Calculated properties

Calculations on Ag1 Bi1 Sr2 in P4/mmm with r2SCAN+rVV10 yield a formation energy from the elements of -0.66 eV/atom.
With DFT-r2SCAN, we obtain for K3 Nb2 O9 Pa1 in P-3m1 a formation energy from the elements of -2.96 eV/atom.
Calculations on SrPdO3 in Pnma with DFT-r2SCAN yield a formation energy from the elements of -1.58 eV/atom.
Calculations on Cd2 F6 K1 in P-31m with DFT-r2SCAN yield a formation energy from the elements of -2.26 eV/atom.
With r2SCAN+rVV10, we obtain for CsPdPaSe3 in P21/m a formation energy from the elements of -1.36 eV/atom.
With DFT-r2SCAN, we obtain for As1 Pt8 in I4/mmm a formation energy from the elements of -0.01 eV/atom.
Calculations on As1 Co1 Ta2 in P21/m with DFT-r2SCAN yield a formation energy from the elements of -0.38 eV/atom.
Calculations on Cu2 In2 La1 in C2/m with DFT-r2SCAN yield a formation energy from the elements of -0.38 eV/atom.
With DFT-r2SCAN, we obtain for Ba1 Ge2 Pd2 in P4/nmm a formation energy from the elements of -0.67 eV/atom.
With DFT-r2SCAN, we obtain for Au6 Cu1 Pd2 in C2/m a formation energy from the elements of -0.04 eV/atom.
Calculations on B2 Ca2 Rh5 Si1 in P4/mbm with DFT-r2SCAN yield a formation energy from the elements of -0.71 eV/atom.
Calculations on Al2 As4 Cu4 Ga2 Mg1 O20 in P1 with r2SCAN+U yield a formation energy from the elements of -1.76 eV/atom.
With DFT-r2SCAN, we obtain for In1 Rh1 Y1 in P-62m a formation energy from the elements of -0.83 eV/atom.
With r2SCAN+rVV10, we obtain for C6H24I2N4O2 in P21/c a formation energy from the elements of -0.38 eV/atom.
Calculations on Cu4 Pd4 Pt1 in I4/mmm with DFT-r2SCAN yield a formation energy from the elements of -0.09 eV/atom.
Calculations on Sr3Mg3Ga8 in Immm with DFT-r2SCAN yield a formation energy from the elements of -0.43 eV/atom.